{"compound": "NaCl-type strontia", "method": "r2SCAN0", "remark": "of the electrons alone, at long wavelengths", "n": 1.80, "birefringence Δn": 0.000, "lab value": "refractive index 1.802 (long-wavelength limit, n infinity)"}